DFT results

Task: estimate the r2SCAN result for Pb6Sb2O13 (Imm2).
Answer: electron mass (along a) 0.35 m_e, electron mass (along c) 0.41 m_e and electron mass (along b) 0.44 m_e

Task: estimate the r2SCAN result for Y4Rh3Au (P4/mmm).
Answer: states at Fermi level with spin-orbit coupling 0.59 per eV per atom

Task: estimate the r2SCAN result for Zr2Zn16In (R3m).
Answer: formation energy -0.16 eV/atom

Task: estimate the r2SCAN result for Ti5VRu6 (Immm).
Answer: electrons per atom (filled shells, Ti 3d) 2.8, band centre from the Fermi level (filled shells, Ti 3d) -2.95 eV, electrons per atom (filled shells, V 3d) 3.7, band centre from the Fermi level (filled shells, V 3d) -2.82 eV, electrons per atom (filled shells, Ru 4d) 7.4 and band centre from the Fermi level (filled shells, Ru 4d) -3.30 eV

Q: What does r2SCAN give for Hf3Rh2Ir (P-3m1)?
A: The plasma frequency is 5.28 eV, the rms Fermi velocity is 4.73 ×10⁵ m/s, the resistivity times mean free path is 8.92 ×10⁻¹⁶ Ω m², the lowest plasma frequency is 5.14 eV, the highest plasma frequency is 5.55 eV and the resistivity times mean free path along best axis is 8.22 ×10⁻¹⁶ Ω m².

Task: estimate the r2SCAN result for Mg2TiTaN4 (P2/m).
Answer: elastic constant (C11) 505 GPa, elastic constant (C12) 108 GPa, elastic constant (C13) 87.0 GPa, elastic constant (C22) 504 GPa, elastic constant (C23) 90.2 GPa and elastic constant (C33) 443 GPa

Q: What does r2SCAN+rVV10 give for K2LiCu2Cl6 (C2/m)?
A: The volume is 24.1 Å³/atom.

Task: estimate the r2SCAN result for Sc2TaMn5B2 (P4/mbm).
Answer: field gradient Vzz (Sc) -0.34 ×10²¹ V/m², field gradient's asymmetry (Sc) 0.62, quadrupole coupling size (Sc) 1.80 MHz, highest NQR line (Sc) 0.370 MHz, field gradient Vzz (Ta) -8.26 ×10²¹ V/m² and field gradient's asymmetry (Ta) 0.00

Q: What does r2SCAN give for CaMgPd (Pnma)?
A: The shear modulus is 23.1 GPa, the Young's modulus is 60.7 GPa, the Poisson ratio is 0.31, the density is 4.23 g/cm³, the hydrostatic bulk modulus is 54.7 GPa and the universal anisotropy index is 0.44.

Task: estimate the r2SCAN+U result for Li3FeIn2O6 (C2/m).
Answer: nearest neighbours (Fe–O) 2.06 Å, nearest neighbours (Li–O) 2.09 Å and nearest neighbours (In–O) 2.17 Å

Task: estimate the r2SCAN result for Tl2TcClF5 (I4mm).
Answer: volume 19.4 Å³/atom

Task: estimate the r2SCAN result for Sr3Cu4Si2 (C2/m).
Answer: nearest neighbours (Cu–Si) 2.44 Å and nearest neighbours (Sr–Cu) 2.96 Å

Task: estimate the r2SCAN result for Zr5MnBi3 (P-62m).
Answer: largest spin moment within a sphere 3.33 μB and best other order less best altermagnet -87 meV per magnetic atom

Q: What does r2SCAN+rVV10 give for SrHf4S8 (C2/m)?
A: The interband ε2 (3 eV) is 8.5 and the interband ε2 (5 eV) is 2.9.

Task: estimate the r2SCAN result for MnTa3S6 (P6_322).
Answer: quadrupole coupling size (S) 4.68 MHz and highest NQR line (S) 2.47 MHz

Q: What does r2SCAN give for Na2BiInTe4 (P2/m)?
A: The r2SCAN gap without the coupling is 0.33 eV.